Calculated properties

Formula & Space group & Functional & Remark & Alloy formation enthalpy from the C222 parent compounds ZrSi$_{2}$O$_{6}$ and GeSi$_{2}$O$_{6}$ [meV per atom] \\
\hline
orthorhombic ZrGeSi$_{4}$O$_{12}$ & C222 & PBE & doubtful: it includes the strain energy of another functional's geometry & 9.057 \\